| compound | space group | case | functional | volume per atom [Å³/atom] |
|---|---|---|---|---|
| AlB3N4 | Imm2 | P = 3 GPa | PET-MAD-S 1.6+D3(BJ) (machine-learned potential) | 9.7 |